{"compound": "a-InGaZnO₄ model prepared by cooling at 3 K/ps", "system": "O atom (bonded to 2 In and 1 Ga; 2.60 Å from the defect) at an O vacancy holding two H (charge 0; as two H on metals; the missing O was bonded to 3 In and 1 Zn; nearest metals Zn at 1.9 Å, In at 2.2 Å, In at 2.2 Å, In at 2.3 Å and Ga at 3.1 Å)", "method": "HSE06 on r2SCAN geometries", "remark": "such values missed their lab check; a learned potential made the glass", "¹⁷O NMR quadrupolar coupling parameter C_Q [MHz]": 5.19}